Computed values

B_C–H complex near the interface between SiO₂ and the polar faces of 4H-SiC, 1.3 Å into the 4H-SiC from interface 1, the Si face, (0001), of 4H-SiC against SiO2 by HSE06 hybrid DFT (remark: one site in one model; its depth differs with its charge; not checked against measurements) → H trapping energy relative to the H interstitial 7.0 Å into 4H-SiC (positive = bound), EF = EV of 4H-SiC 1.68 eV, energy to release H into an interstitial site 7.0 Å into 4H-SiC, Fermi level mid-gap in 4H-SiC 2.27 eV, E_bind(H) w.r.t. H_i 7.0 Å into 4H-SiC, positive if bound, EF at CBM(4H-SiC) -0.42 eV